{"formula": "CdGeN2", "sg": "R-3m", "xc": "PBEsol", "remark": "without LO-TO splitting", "highest Γ-point phonon frequency [cm^-1]": 896}
{"formula": "CaZnGa4O8", "sg": "F-43m", "xc": "WC", "alloy formation enthalpy from the Fd-3m parent compounds ZnGa2O4 and CaGa2O4 [meV/atom]": 13.84}
{"formula": "Zr4LiAg", "sg": "P4/mmm", "xc": "PET-OMat-S (machine-learned potential)", "highest Γ-point phonon frequency of the simulation cell [cm^-1]": 367.9}
{"formula": "AgCaAsS4", "sg": "I-4", "xc": "BEEF-vdW", "reciprocal of the direction-averaged inverse hole effective mass [m_0]": 2.246}
{"formula": "HfPtS2Se2", "sg": "Cm", "xc": "rev-vdW-DF2", "Poisson's ratio (Voigt–Reuss–Hill average)": 0.287}
{"formula": "NaTaN2", "sg": "I-42d", "xc": "MS-B86bl", "conduction-band effective mass [m_0]": 0.72}
{"formula": "La2CuZn", "sg": "R3m", "xc": "vdW-DF", "calculated VBM–CBM gap [eV]": 0.00}
{"formula": "TiAuZnAl", "sg": "Pmmm", "xc": "PBEsol", "density of electronic states g(E) within roughly 0.2 eV on either side of the Fermi level [states/eV per atom]": 0.549, "Fermi-surface average of v_F [10⁵ m/s]": 4.471, "Voigt–Reuss–Hill shear modulus [GPa]": 63.77, "aggregate Young's modulus Y (VRH) [GPa]": 165.3, "Poisson's ratio (Voigt–Reuss–Hill average)": 0.296, "polycrystalline longitudinal elastic wave velocity v_l [km s⁻¹]": 4.914}
{"formula": "Cu2HgGeS2Se2", "sg": "Fmm2", "xc": "r²SCAN", "remark": "doubtful: the gap is so narrow that the bands may be inverted", "conduction-band effective mass [m_0]": 0.07}
{"formula": "Zr3Ti2NbN6", "sg": "P3m1", "xc": "PBEsol", "elastic constant C33 [GPa]": 460.0, "elastic constant C44 [GPa]": 211.8, "Poisson's ratio (Voigt–Reuss–Hill average)": 0.254, "polycrystalline longitudinal elastic wave velocity v_l [km s⁻¹]": 8.495, "transverse sound velocity v_t of the polycrystalline aggregate [km s⁻¹]": 4.877, "θ_D from elastic constants [K]": 731.0}
{"formula": "MgTe", "sg": "P4_2/mnm", "experiment": "MgTe (phase not stated): band gap = 3.49 eV", "xc": "HSE06", "calculated VBM–CBM gap [eV]": 3.24}
{"formula": "NaCaYF6", "sg": "P3", "xc": "r²SCAN", "calculated VBM–CBM gap [eV]": 8.60}
{"formula": "ReB2", "sg": "R-3m", "case": "+0.8% isotropic strain within the (10-10) plane", "xc": "r²SCAN", "minimum optical phonon frequency ω_min at the Γ point (imaginary modes negative) [cm^-1]": 83.82}
{"formula": "MgCuAl", "sg": "Imma", "xc": "WC", "density of electronic states g(E) within roughly 0.4 eV on either side of the Fermi level [states/eV per atom]": 0.269}
{"formula": "Nb2Co3Rh3", "sg": "Fmmm", "xc": "AM05", "remark": "doubtful: it includes the strain energy of another functional's geometry", "alloy formation enthalpy from the Pm-3m parent compounds NbRh3 and NbCo3 [meV/atom]": 32.43}
{"formula": "rock-salt PbSe", "sg": "Fm-3m", "case": "-3.6% uniaxial strain parallel to [111]", "xc": "HSE06", "minimum optical phonon frequency ω_min at the Γ point (imaginary modes negative) [cm^-1]": 21.30}
{"formula": "Sr2SeF2", "sg": "I4/mmm", "xc": "LDA", "E_f [eV/atom]": -3.47}
{"formula": "Ti4Cr", "sg": "I4/m", "xc": "PBEsol", "compression modulus [GPa]": 126}
{"formula": "CaNb2O6", "sg": "C2/m", "xc": "HSE06", "calculated VBM–CBM gap [eV]": 5.36}
{"formula": "ZrFe4Au", "sg": "F-43m", "case": "-1.5% biaxial strain in the (001) plane, other dimensions held", "xc": "EAM (force field)", "minimum optical phonon frequency ω_min at the Γ point (imaginary modes negative) [cm^-1]": 134.7}
{"formula": "Y2HfZrN2O4", "sg": "C2", "case": "in the unit cell of La2HfZrN2O4", "xc": "r²SCAN", "ε(0)": 61.0}
{"formula": "MgInAlO4", "sg": "R3m", "xc": "r²SCAN", "volume per atom [Å³ per atom]": 11.1}
{"formula": "MoNbAl2", "sg": "P4/mmm", "xc": "PBEsol", "E_f [eV/atom]": -0.18}
{"formula": "MoCo", "sg": "Pmma", "xc": "PBEsol", "minimum optical phonon frequency ω_min at the Γ point (imaginary modes negative) [cm^-1]": 97.34}
{"formula": "Pb2SnS3", "sg": "Immm", "case": "+1.5% isotropic strain within the (010) plane", "xc": "BLYP", "strain energy [meV/atom]": 4.299, "average in-plane normal stress (+ tensile, − compressive) [GPa]": 1.601}
{"formula": "SrZrO3", "sg": "Pnma", "case": "(001)-plane biaxial strain: +2%, cell clamped out of plane", "xc": "r²SCAN", "strain energy [meV/atom]": 12.28, "average in-plane normal stress (+ tensile, − compressive) [GPa]": 6.789}
{"formula": "WPt", "sg": "P4/nmm", "xc": "HSEsol", "elastic constant C13 [GPa]": 227.0, "elastic constant C33 [GPa]": 501.7, "elastic constant C44 [GPa]": 87.56, "Poisson's ratio (Voigt–Reuss–Hill average)": 0.346, "polycrystalline longitudinal elastic wave velocity v_l [km s⁻¹]": 4.724, "transverse sound velocity v_t of the polycrystalline aggregate [km s⁻¹]": 2.291}
{"formula": "Ca3Zn2Ga", "sg": "P4/mmm", "xc": "MS-B86bl", "E_f [eV/atom]": -0.25}
{"formula": "Zn4Se3Te", "sg": "Pmm2", "case": "+5.4% shear deformation between [100] and [001]", "xc": "LDA", "remark": "without LO-TO splitting", "highest Γ-point phonon frequency [cm^-1]": 253}
{"formula": "Sc5Nb2O12", "sg": "C2/m", "case": "-1.5% isotropic strain within the (100) plane", "xc": "PET-MAD-S 1.6 (machine-learned potential)", "volume per atom [Å³ per atom]": 11.5}
{"formula": "BaAuIn3", "sg": "I4mm", "xc": "r2SCAN+rVV10", "E_f [eV/atom]": -0.61}
{"formula": "Ca3SeC3", "sg": "Cmmm", "case": "+1.5% uniaxial strain along [010], other dimensions held", "xc": "DSH", "calculated lowest direct bandgap [eV]": 1.526}